DFT results

interfacial diffusion of Ge at the Rh(111)/α-quartz SiO2(0001) coincidence interface with O termination, 13:4 coincidence cell, rotation angle 13.9°, SiO2 strained by -1.5% and -1.5% / RPBE (remark: the same calculation in r2SCAN missed its lab check; an idealized interface; metastable, as the host can rebuild around the defect) / activation energy for migration of the Ge interstitial or interstitialcy along [-101] 1.19 eV / activation energy for migration of the Ge interstitial or interstitialcy along [1-21] 1.19 eV